Computed values

formula; space group; system; method; result
intermetallic Ti2AgCu; P4mm, tetragonal; -; PBEsol; "density of states within about 0.2 eV of the Fermi level 0.584 states/eV per atom; mean Fermi velocity 3.738 10⁵ m/s"
WMoO6; P21; -1% biaxial strain in the (001) plane; PBE0@PBE; computed band gap 3.52 eV